compound  system  method  remark  solute binding energy at the most stable site relative to an interstitial site in bulk Ti, negative if bound [eV]
O at the symmetric [1-210] tilt grain boundary with (10-11) boundary plane in hcp Ti  A = 0.78 nm² per solute  RPBE  the same calculation in r2SCAN missed its lab check  -0.04